r²SCAN+rVV10 predicts that a Pbcn Hf₀.₅Zr₀.₅O₂ (110) slab in vacuum (2 cation layers) (indexed on a 5.0 × 5.7 × 5.2 Å cell, Hf and Zr in alternate planes, bare) (remark: not checked against measurements; the film left that phase as it relaxed, and what it became depends on the search) has a half the slab's total excess 2D stress along the 5.21 Å lattice vector (tensile positive) of -1.06 N/m, an excess in-plane normal force per unit width per face perpendicular to the 5.21 Å cell edge (positive in tension) of 1.64 N/m and an excess shear stress per face along the 5.21 Å cell edge (absolute value) of 2.69 N/m.